When rutile (O$_2$Ti) is calculated with BEEF-vdW, the calculated energy gap is 1.8 eV. When O2Ti (P42/mnm) is measured, the band gap is 3.05 eV (rutile, 298 K).